Computed values

| crystal | space group | system | method | cell volume per atom [Å^3/atom] |
|---|---|---|---|---|
| Be3Zn2O3Te2 | P321, trigonal | - | r2SCAN meta-GGA | 19.5 |
| NiCrV2 | P42/mmc, tetragonal | - | r2SCAN meta-GGA | 12.4 |
| Ti3B | Cmcm | - | r2SCAN meta-GGA | 14.2 |
| GaTa3C2 | P63/mmc, hexagonal | - | r2SCAN meta-GGA | 13.1 |
| NiCo2SnO6 | R3 | - | r2SCAN+U+rVV10 | 9.7 |
| CrPdSe3 | P-31m, trigonal | - | r2SCAN+rVV10 | 19.9 |
| MnTeO3 | Pnma, orthorhombic | - | r2SCAN+U | 13.1 |
| Ta4Zr2Ge5 | Ibam, orthorhombic | no spin | r2SCAN meta-GGA | 17.2 |
| WTaCuO7 | P21, monoclinic | - | r2SCAN+rVV10 | 11.7 |
| Ti2Zn3Si | P2/m | - | r2SCAN meta-GGA | 15.0 |
| Ir3Cr2Ti | C2/m, monoclinic | - | r2SCAN meta-GGA | 14.1 |
| Rh3As13 | R-3, rhombohedral | no spin | r2SCAN+rVV10 | 20.0 |